First-principles data

Br4KNa3 in Pm-3m by DFT-LDA => mixing enthalpy with respect to Fm-3m NaBr and Fm-3m KBr 33.80 meV atom⁻¹